First-principles data

With mBEEF, we obtain for monoclinic Y<sub>3</sub>GeTeSe (space group #5) a N(E) within ~0.4 eV of E<sub>F</sub> of 0.316 states/eV per atom and an enthalpy of mixing ΔH<sub>mix</sub> from the Immm end members Y<sub>3</sub>GeTe<sub>2</sub> and Y<sub>3</sub>GeSe<sub>2</sub> of 17.33 meV per atom.
With TASK, we obtain for monoclinic SnCd<sub>2</sub>Se<sub>2</sub>Te (space group #12) a N(E) within ~0.4 eV of E<sub>F</sub> of 0.113 states/eV per atom.
Calculations on ZrTiPbO2 (space group Cmcm) with optB88-vdW yield a N(E) within ~0.4 eV of E<sub>F</sub> of 0.608 states/eV per atom, a spin polarisation in the vicinity of the Fermi level of 34.34 % and a maximum site-projected spin moment of 0.706 μB.
With r2SCAN meta-GGA, we obtain for Ba3SrNi4Si4 (space group I4mm) a N(E) within ~0.4 eV of E<sub>F</sub> of 0.677 states/eV per atom, a largest normal-mode wavenumber at the simulation cell's Brillouin-zone center of 357.4 cm-1 and an enthalpy of mixing ΔH<sub>mix</sub> from the P4/nmm end members BaNiSi and SrNiSi of 0.749 meV per atom.
With rev-vdW-DF2, we obtain for trigonal MoZrW<sub>2</sub>S<sub>8</sub> (space group #156) (using the W<sub>2</sub>TiMoS<sub>8</sub> cell parameters) a N(E) within ~0.4 eV of E<sub>F</sub> of 0.143 states/eV per atom.
Calculations on trigonal V<sub>6</sub>CN<sub>5</sub> (space group #164) with DFT-LDA yield a N(E) within ~0.4 eV of E<sub>F</sub> of 0.756 states/eV per atom.
Calculations on tetragonal Sn<sub>4</sub>Fe (space group #139) with HSE12s yield a N(E) within ~0.4 eV of E<sub>F</sub> of 0.237 states/eV per atom.
Calculations on Zr6Ta3Ir2Rh (space group Cmmm) (+2.25% biaxial strain in the (100) plane, other dimensions held) with DFT (PBEsol) yield a N(E) within ~0.4 eV of E<sub>F</sub> of 0.933 states/eV per atom, a strain energy of 20.41 meV per atom and an average in-plane normal stress (+ tensile, − compressive) of 7.460 GPa.